Simulation summary

We ran MS2 on orthorhombic NbWC₂ (Imm2) and found that its DOS near E_F (about ±0.4 eV) is 0.511 states/eV per atom.

When the neutral W_{Co} defect in orthorhombic WCoPt (Imm2) (27-atom supercell) is calculated with vdW-DF2, the DOS near E_F (about ±0.4 eV) is 0.861 states/eV per atom.